According to r²SCAN, the (001) surface of La5Pd2O12 (space group C2/m) (LaO2 termination above 2 O) has an E_vac − EF of 5.1 eV.
According to r²SCAN, the (111) surface of LuRh2 Laves phase (a half layer of Rh termination above Lu) has an E_vac − EF of 3.1 eV.
At the r²SCAN level, the (001) surface of Y2Sc3Rh2 (space group C2/m) (ending in half a plane of Sc over Y) shows an E_vac − EF of 3.2 eV.
At the r²SCAN level, the (10-10) surface of Sc3NiAl3Ge2 (space group P-62m) (Sc termination above Ge) shows an E_vac − EF of 3.5 eV.